Computed values

O-precovered Ru(0001) (0.25 ML, hcp sites, 2×2), Br atom (in Br3Ti; bonded to Ti, and to Ru of the surface) of reacted TiBr4 (split into Br3Ti (on O and Ru) and Br (on Ru)), coverage 0.99 per nm²; RPBE ΔSCF on r2SCAN+rVV10 geometries (remark: not checked against measurements; other products may be lower); core-level Br 3d5/2 binding-energy shift (relative to Br bonded to Ti in gaseous TiBr4, after adding the adsorbate-free surface's work function): -1.87 eV
amorphous SiO2 terminated with 2.1 OSiMe3 and 2.1 OH per nm², Br atom (bonded to Hf; Br-Hf 2.50 Å; one of 2 alike) of intact adsorbed HfBr4, coverage 0.69 per nm²; HSE06 ΔSCF on r2SCAN+rVV10 geometries (remark: not checked against measurements; one small patch, and a learned potential made the glass; the surface is metastable, as it has a lower form); core-level Br 3d5/2 binding-energy shift (relative to Br bonded to Hf in gaseous HfBr4): -2.44 eV